First-principles data

| Crystal | Symmetry | Functional | Frequency of the highest polar LO mode [cm⁻¹] |
|---|---|---|---|
| W2MoS6 | P-6m2 | r²SCAN and r²SCAN+rVV10 | 473 |